DFT results

r²SCAN+rVV10 with HSE06 band edges predicts that the rhombohedral perovskite-structured LaAlO₃(101̄0)/Zn(0001) interface has an n-type Schottky barrier height of 1.71 eV.

r²SCAN with HSE06 band edges gives a Dy contact on AlGaAs₂(110) (remark: this method failed a lab check: a barrier's change between two contacts on one III–V crystal; this method failed a lab check: a barrier's change between two nitrides or other such compounds on Si or Ge; 4f levels left out) an n-type Schottky barrier height of 0.64 eV and a p-type Schottky barrier height of 1.10 eV.